DFT results

GaPt3Sr2Si4 (space group P-4m2, #115) / DFT (r2SCAN) / imaginary part of the interband dielectric function at 3 eV: 7.4 / imaginary part of the interband dielectric function at 5 eV: 7.7
Sc2HfPd (space group P4/mmm) / DFT (r2SCAN) / imaginary part of the interband dielectric function at 0.5 eV: 86 / imaginary part of the interband dielectric function at 0.75 eV: 46 / imaginary part of the interband dielectric function at 1 eV: 39 / imaginary part of the interband dielectric function at 1.25 eV: 39 / imaginary part of the interband dielectric function at 1.5 eV: 27 / imaginary part of the interband dielectric function at 2 eV: 13
CoFeTa (space group Imma, #74) / DFT (r2SCAN) / imaginary part of the interband dielectric function at 3 eV: 18 / imaginary part of the interband dielectric function at 5 eV: 9.5
Ga4Sr (space group I4/mmm, #139) / DFT (r2SCAN) / imaginary part of the interband dielectric function at 3 eV: 23 / imaginary part of the interband dielectric function at 5 eV: 5.3